Computed values

Compound, Space group, Method, Result
cubic CsMnF3, Pm-3m, r²SCAN+U, average vibrational frequency of the cesium atoms 84 cm-1; average vibrational frequency of the manganese atoms 190 cm-1; average vibrational frequency of the fluorine atoms 227 cm-1
MgIn₂F₈, C2/m, DFT-r2SCAN, average vibrational frequency of the magnesium atoms 345 cm-1; average vibrational frequency of the indium atoms 179 cm-1; average vibrational frequency of the fluorine atoms 303 cm-1
RbNa₂BO₃, Pmmn, DFT-r2SCAN, average vibrational frequency of the rubidium atoms 87 cm-1; average vibrational frequency of the sodium atoms 216 cm-1; average vibrational frequency of the boron atoms 885 cm-1; average vibrational frequency of the oxygen atoms 429 cm-1
chalcopyrite silver thioaluminate, I-42d, DFT-r2SCAN, average vibrational frequency of the silver atoms 68 cm-1; average vibrational frequency of the aluminum atoms 328 cm-1; average vibrational frequency of the sulfur atoms 263 cm-1
CaCrF₆, R-3, r²SCAN+U, average vibrational frequency of the calcium atoms 216 cm-1; average vibrational frequency of the chromium atoms 384 cm-1; average vibrational frequency of the fluorine atoms 290 cm-1
barium calcium tungsten oxide (Ba₂CaWO₆), I4/m, DFT-r2SCAN, average vibrational frequency of the barium atoms 92 cm-1; average vibrational frequency of the calcium atoms 265 cm-1; average vibrational frequency of the tungsten atoms 190 cm-1; average vibrational frequency of the oxygen atoms 386 cm-1
orthorhombic palladium diselenide, -, r²SCAN+rVV10, DOS-weighted average phonon frequency ωav 158 cm-1; Debye temp. (from avg. phonon frequency) 304 K; maximum phonon gap 0 cm-1; zero-point energy 29.4 meV/atom; mass-specific isochoric heat capacity at 298 K 0.267 J/g·K
SrMnSeO₆, P312, r²SCAN+U, average vibrational frequency of the strontium atoms 132 cm-1; average vibrational frequency of the manganese atoms 357 cm-1; average vibrational frequency of the selenium atoms 322 cm-1; average vibrational frequency of the oxygen atoms 482 cm-1
CaPtSbO6, P-31c, DFT-r2SCAN, DOS-weighted average phonon frequency ωav 365 cm-1; Debye temp. (from avg. phonon frequency) 700 K; maximum phonon gap 93 cm-1; zero-point energy 67.9 meV/atom; mass-specific isochoric heat capacity at 298 K 0.374 J/g·K
Tl₂PbZrS₄, C2/c, r²SCAN+rVV10, average vibrational frequency of the thallium atoms 45 cm-1; average vibrational frequency of the lead atoms 62 cm-1; average vibrational frequency of the zirconium atoms 147 cm-1; average vibrational frequency of the sulfur atoms 205 cm-1
SrS₄O₁₃, C2/c, DFT-r2SCAN, average vibrational frequency of the strontium atoms 108 cm-1; average vibrational frequency of the sulfur atoms 654 cm-1; average vibrational frequency of the oxygen atoms 514 cm-1
hexagonal tantalum diboride, -, DFT-r2SCAN, average vibrational frequency of the tantalum atoms 138 cm-1; average vibrational frequency of the boron atoms 619 cm-1
FeOSe, P2₁/c, DFT-r2SCAN, average vibrational frequency of the iron atoms 158 cm-1; average vibrational frequency of the oxygen atoms 312 cm-1; average vibrational frequency of the selenium atoms 156 cm-1
Y3Co2Ge4, C2/m, DFT-r2SCAN, average vibrational frequency of the yttrium atoms 144 cm-1; average vibrational frequency of the cobalt atoms 184 cm-1; average vibrational frequency of the germanium atoms 162 cm-1
SmMnO3, Pnma, r²SCAN+U, average vibrational frequency of the samarium atoms 137 cm-1; average vibrational frequency of the manganese atoms 287 cm-1; average vibrational frequency of the oxygen atoms 407 cm-1
CaTi4(PO4)6, R-3, DFT-r2SCAN, average vibrational frequency of the calcium atoms 162 cm-1; average vibrational frequency of the titanium atoms 330 cm-1; average vibrational frequency of the phosphorus atoms 642 cm-1; average vibrational frequency of the oxygen atoms 508 cm-1